Formula & Space group & System & Theory & Remark & Result \\
\hline
zinc-blende GaAs & F$\bar{4}$3m & point defect $\mathrm{Sb_{As}}$, neutral, defect concentration 1 × 10²⁰ cm⁻³ & HSE06 (partly with r2SCAN force constants) + T-matrix and Boltzmann transport & the same calculation in r2SCAN missed its lab check & ⟨τ$_{ph}$-def⁻¹⟩ at 0.5 THz (mass difference only) 0.0048 ns⁻¹; ⟨τ$_{ph}$-def⁻¹⟩ at 1 THz (mass difference only) 0.098 ns⁻¹; ⟨τ$_{ph}$-def⁻¹⟩ at 1.5 THz (mass difference only) 0.86 ns⁻¹; ⟨τ$_{ph}$-def⁻¹⟩ at 2 THz (mass difference only) 7.4 ns⁻¹; ⟨τ$_{ph}$-def⁻¹⟩ at 3 THz (mass difference only) 5.5 ns⁻¹; ⟨τ$_{ph}$-def⁻¹⟩ at 4 THz (mass difference only) 2.5 ns⁻¹ \\
the gas-phase dissociation CoCl(NH2) → Co(NH2) + Cl & - & - & ωB97M-V//ωB97X-D3(BJ) & not checked against measurements; spin-contaminated & bond cleavage energy at 0 K 4.44 eV \\
Al$_3$Sc & Pm$\bar{3}$m & free-standing [100] nanowire (d = 0.46 nm), modeled as a periodic Al$_3$Sc cell of 4 atoms & PBEsol on rescaled r2SCAN geometries & this method missed its lab check on elements' work functions & work function Φ 3.66 eV \\
low-density amorphous InGaZnO$_4$ (4.75 g/cm³) & - & O atom (neighbours Zn at 1.97 Å (which has 4 O), In at 2.06 Å (4 O), In at 2.10 Å (5 O); 2.63 Å from the defect) at an O vacancy (charge +1; the missing O was bonded to 3 In; nearest metals In at 2.1 Å, In at 2.3 Å, In at 2.5 Å, Ga at 3.2 Å and Zn at 3.6 Å) & DFT (r2SCAN) & a learned potential made the glass; it may ionize in a larger cell; this form is never the stable one in HSE06 & site-projected s spin magnetisation (PAW sphere) 0.011 electrons; p-orbital spin population in the atom's PAW sphere 0.031 electrons \\
a-InGaZnO (In:Ga:Zn = 1:3:2) & - & Zn atom (with a share of the trapped electrons; neighbours O at 1.94 and 1.98 Å; nearest metal Ga at 2.43 Å; 1.22 Å from the defect) at an O vacancy holding one H (charge -1; as H on metal; the missing O was bonded to 2 Ga and 1 Zn; nearest metals Zn at 1.2 Å, Ga at 1.8 Å, Ga at 2.2 Å, Zn at 3.1 Å and Zn at 3.6 Å) & LAK on r2SCAN geometries & such values missed their lab check; a learned potential made the glass; metals trap two of the electrons, and in HSE06 such forms are almost never as stable as charge +1; includes a lasting rearrangement of the glass & C_Q(⁶⁷Zn) 45.7 MHz; EFG tensor asymmetry 0.25 \\
a-InGaZnO (In:Ga:Zn = 1:1:4) & - & Zn atom (bonded to 4 O; 3.57 Å from the defect) at interstitial H (charge -1; as H on metal; nearest metals Zn at 1.6 Å, Zn at 2.0 Å, Zn at 2.5 Å, Zn at 2.7 Å and Zn at 3.1 Å) & LAK on r2SCAN geometries & such values missed their lab check; a learned potential made the glass; usually not the lowest form at this charge & C_Q(⁶⁷Zn) 21.2 MHz \\
gas-phase dipolar dissociation e⁻ + Mn(OAc) → Mn⁺ + OAc⁻ + e⁻ & - & - & ωB97M-V//ωB97X-D3(BJ) & not checked against measurements & thermochemical threshold E$_{th}$(0 K) 7.90 eV \\
H_i defect in amorphous In-Ga-Zn oxide, cation ratio In:Ga:Zn = 5:1:3 & - & site-averaged & HISS & a learned potential made the glass; not checked against measurements; only 4 of 24 sites gave a value; in r2SCAN it would probably ionise first at some sites; a larger cell would probably lower r2SCAN's barrier at most sites & E$_a$,min of the single hop from H on metal to hydroxyl, q = -1 1.19 eV \\
amorphous carbon-doped silicon oxide (SiCOH) with a methyl/Si molar ratio of one third (represented by Si$_{30}$C$_{10}$O$_{55}$H$_{30}$) & - & reaction Si-CH3 + H2 → Si-H + CH4 of one molecule with one Si-CH3 bond, for one 1.83 Å Si–C bond selected for low product energy, attacked Si coordinated by 3 O and 1 C, leaving C by 3 H and 1 Si, at 110°, 111° and 112° to the breaking bond & PBE0-D3(BJ) on r2SCAN+rVV10 geometries & barely checked against measurements; the glass is a bond-switching model; other bonds change too; probably about 0.2 eV too low, to judge by coupled cluster on molecules & barrier height ΔE‡ relative to the infinitely separated molecule and glass 2.77 eV; activation energy E$_a$ from the lowest-energy pre-reaction state at the bond 2.57 eV \\
OH-terminated amorphous TiO$_2$ (4.1 OH nm⁻²) & - & reaction O-H* + HfCl4 → O-HfCl3* + HCl, 1.46 nm² surface unit cell, gas-phase pressure of 10 Pa & transition-state theory on r2SCAN+rVV10 & not checked against measurements; one patch of a glass that a learned potential made; with estimated vibrations & k$_B$ T² d ln k$_{des}$/dT for the gaseous product at 250 °C 0.51 eV; log₁₀ of the Arrhenius prefactor for desorption of the gaseous reaction product, in s⁻¹, at 250 °C 15.8; log10 k in s⁻¹ for the product desorption step at 250 °C 10.9 \\
amorphous gallium-zinc oxide (1:2 Ga:Zn) & - & O atom (bonded to 2 Ga and 2 Zn; 3.36 Å from the defect) at an O vacancy holding two H (charge 0; as two H on metals; the missing O was bonded to 1 Ga and 3 Zn; nearest metals Zn at 1.6 Å, Ga at 1.9 Å, Zn at 1.9 Å, Zn at 3.0 Å and Zn at 3.2 Å) & LAK on r2SCAN geometries & such values missed their lab check; a learned potential made the glass & ¹⁷O NMR quadrupolar coupling parameter C_Q 3.42 MHz \\
erbium-doped wurtzite AlN (16.7% of cation sites) & - & unstressed, one Al$_{40}$Er$_8$N$_{48}$ SQS, uniform polarity inversion across the flat-layer hexagonal state & DFT (PBEsol) & not checked against measurements & ferroelectric switching barrier 186.7 meV per formula unit; energy difference between the reversed and initial states at fixed dopant positions 3.8 meV per formula unit; P$_{sp}$ (half the switching charge along c) 119.8 μC/cm2 \\
OH-terminated amorphous Al$_2$O$_3$ (7.2 OH nm⁻²) & - & reaction O-H* + Si3H8 → O-SiH(SiH3)2* + H2, 1.11 nm² surface unit cell, gas-phase pressure of 10 Pa & transition-state theory on HSE06-D3(BJ)//r2SCAN+rVV10 & r2SCAN+rVV10 missed its lab check on sticking probabilities; a higher saddle may lie on the way; includes a surface proton's move; one patch of a glass that a learned potential made; other bonds change too; the slab has a lower form & log10 of the net rate per site in s⁻¹ at 150 °C, ignoring competing reactions -1.1; log10 of the net rate per site in s⁻¹ at 250 °C, ignoring competing reactions -1.2; log10 of the net rate per site in s⁻¹ at 350 °C, ignoring competing reactions -1.3; log10 of the net rate per site in s⁻¹ at 450 °C, ignoring competing reactions -1.3 \\
bare (0001)-oriented cobalt surface & - & ordered monolayer of the alcohol C8H18O (R-OH → RO* + ½ H2, R = octyl) & BEEF-vdW on rev-vdW-DF2 geometries & not checked against measurements; a small difference, which magnifies errors & grafting energy per additional molecule between grafting densities of 3.81 and 4.76 nm⁻² (negative = favourable) 0.0 eV; grafting energy per additional molecule between grafting densities of 4.76 and 5.44 nm⁻² (negative = favourable) 0.3 eV \\
monoclinic P21/c ZrO$_2$ with 18.8% cation-site Bi doping and 4.69% of O sites vacant for charge compensation & - & σ = 0, single SQS configuration, Zr$_{26}$Bi$_6$O$_{61}$ & hybrid DFT (HSE06) & - & average clamped static dielectric constant 22.0; smallest principal value of ε$_r$^S (static) 19.4; median principal value of the static relative permittivity tensor, constant strain 23.1; largest principal low-frequency dielectric constant, clamped (fixed strain) 23.4 \\
the reaction BO* → B* + O* on Rh(111) & - & - & rev-vdW-DF2 & not checked against measurements & ΔE of reaction with adsorbates at infinite separation 1.04 eV \\
amorphous In-Zn oxide (In:Zn = 2:1) & - & O atom (bonded to 4 In; 3.84 Å from the defect) at an O vacancy (charge 0; the missing O was bonded to 2 In and 2 Zn; nearest metals In at 1.7 Å, Zn at 2.2 Å, In at 2.4 Å, Zn at 2.6 Å and Zn at 3.3 Å) & DFT (r2SCAN) & not checked against measurements; a learned potential made the glass; with the core hole its sign may differ & initial-state contribution to the O 1s binding energy shift from the average over O atoms in the defect-free film 0.37 eV; ΔE$_B$(O 1s, initial state) with respect to the same site in the defect-free cell 0.01 eV \\
AlN(0001), with OH on three in four of the top Al atoms and H2O on the rest & - & band of the O-H stretch of hydrogen-bonded OH bonded to Al (one mode per cell), 1.0 nm² cell & rev-vdW-DF2 & not checked against measurements; the slab has an unscreened polarization field & I$_{IR}$ per cell (E ⊥ surface) 8.9 km/mol \\
methyl-terminated amorphous SiO$_2$ with residual OH (2.8 Si-CH$_3$ and 1.4 OH per nm²), a model of SiOCH & - & reaction MeSH → SMe* + H* (by S-H scission, opening one of the surface's Si-O bonds; MeSH = methanethiol), 1.45 nm² of surface per supercell & ωB97M-V//r2SCAN+rVV10 & not checked against measurements; one patch of a glass that a learned potential made; the slab may have a lower form & reaction energy to the adsorbed products, relative to the separated reactants -0.28 eV \\
zinc-blende AlAs & F-43m & La on Al's site & DD-RSH-CAM & - & most positive thermodynamically stable charge state 1 e; minimum stable charge state 0.00 e \\
B2 RuAl & Pm-3m & Ag on Al's site & DFT (r2SCAN) & not checked against measurements & relaxation volume 4.3 Å3; formation energy sensitivity to equibiaxial tensile strain in the (001) plane, ∂E$_{form}$/∂ε -64 meV/%; slope of defect formation energy vs. axial tensile strain, uniaxial stress in the [100] direction -22 meV/% \\
reactant complex of the gas-phase oxidative addition Rh(acac) + H2O → RhH(acac)(OH) & - & triplet; acac: acetylacetonate & ωB97M-V//ωB97X-D3(BJ) & not checked against measurements; a ground state's spin is unsure & H − H(separated reactants) at 298 K -62.6 kJ/mol \\
gas-phase reaction Hf(NHMe)(OMe)3 → Hf(OMe)3 + NHMe & - & - & a collision-limit estimate on r2SCAN-D4//PBE0-D3(BJ) & not checked against measurements & common logarithm of an upper bound on the high-pressure-limit rate constant in s⁻¹ at 200 °C -20.5; common logarithm of an upper bound on the high-pressure-limit rate constant in s⁻¹ at 300 °C -13.3; common logarithm of an upper bound on the high-pressure-limit rate constant in s⁻¹ at 400 °C -8.3 \\
Ru (0001), bare & - & reaction [C2H3O2]* + Ta(NMe2)5 → NMe2* + [C2H3O2]Ta(NMe2)4* (Ta(NMe2)5 = pentakis(dimethylamido)tantalum) at a full inhibitor layer of acetic acid (bound by AcOH → C2H3O2* + ½ H2; 7.6 per nm²), less one molecule per cell,, 1.57 nm² surface unit cell, gas-phase pressure of 10 Pa & transition-state theory on rev-vdW-DF2//r2SCAN+rVV10 & not checked against measurements; from a constrained structure, not a true saddle; the final products' energy is unknown; with estimated vibrations & log10 of the net rate per site in s⁻¹ at 150 °C, ignoring competing reactions -43.1; log10 of the net rate per site in s⁻¹ at 250 °C, ignoring competing reactions -36.2; log10 of the net rate per site in s⁻¹ at 350 °C, ignoring competing reactions -31.4 \\